Calculated properties

- ZrNiTe (I4/mmm), (0 0 1) face, no spin: r2SCAN+rVV10 (remark: perhaps lowered by a distortion) γ<sub>surf</sub> 0.22 J m⁻²